Calculated properties

With DD-PBE0, we obtain for interstitial H in amorphous InGaZnO4 (64 sampled sites that can trap electrons, Fermi level at the conduction band minimum) (remark: a learned potential made the glass) a share of sites whose stable charge is -1 of 8 %.